Computed values

With DFT-PBEsol, we obtain for YFe2GeP (space group I4mm) a K0 of 158 GPa.
With PET-OMat-S+D3(BJ) (machine-learned potential), we obtain for a neutral Bi-on-Se antisite (next to 6 Ba) in Ba2Bi2Se5 (space group P-3m1) (36-atom cell, from the pure elements) a formation energy of 3.61 eV.
With EV93, we obtain for the (11-20) face of palladium cobalt nickel germanide PdCo2NiGe2 (space group P3m1) (8.0 Å thick layer) a density of states within about 0.2 eV of the Fermi energy of 0.726 states/eV per atom, a spin polarization P close to the Fermi level of -28.86 % and a maximum site-projected spin moment of 1.362 Bohr magnetons.
Calculations on the barium strontium oxide Ba5SrO6 (space group C2/m) with r²SCAN+D3(BJ)-ATM yield a mh* (harmonic average over directions) of 1.031 m_0.
Calculations on the (001) face of intermetallic Fe2Ir (space group C2/m) (5.8 Å thick layer) with DFT-HSE06 yield a theoretical bandgap energy of 0.00 eV.
With r²SCAN+SOC, we obtain for a neutral phosphorus monovacancy (V_P) in calcium platinum phosphide CaPt3P (space group I4mm) (25 atoms/cell) a density of states within about 0.4 eV of the Fermi energy of 0.353 states/eV per atom.
With DFT (LDA), we obtain for the (100) surface of V3Si2 (space group P4/mbm) (9.5 Å film) (remark: doubtful: it includes the strain energy of another functional's geometry) a surface energy per unit area of 3.11 J m⁻².
With DFT-HSE06, we obtain for the potassium nickel oxide K2NiO2 (space group I4/mmm) a magnetic moment per atom of 0.40 Bohr magnetons per atom.
With r²SCAN+D3(BJ), we obtain for the (10-11) surface of La4Ga2Al (space group R-3m) (13.3 Å film) a surface energy per unit area of 1.03 J m⁻².
Calculations on Pt substituting for Ni in a sheet of NiS2 (1 in 8) with DFT-r2SCAN yield a substitutional energy of -0.09 eV.
Calculations on the calcium aluminum silicide Ca3Al2Si2 (space group Immm) with BLYP yield a density of states within about 0.2 eV of the Fermi energy of 0.275 states/eV per atom.
With HSE12s, we obtain for the (100) face of manganese platinum silicide MnPt7Si2 (space group I4/mmm) (7.9 Å thick layer) (remark: not the ground state) an electron work function of 5.05 eV.